Computed values

Crystal; Symmetry; System; Theory; Result
SrCa2SSe2; #71; -; vdW-DF3-opt1; lowest optical phonon frequency at Γ (imaginary shown as negative) 107.5 cm^-1
In3Ga2AsBi4; Imm2; on the lattice of In3Ga2AsSb4; r2SCAN; density of states within about 0.2 eV of the Fermi energy 0.035 states/eV per atom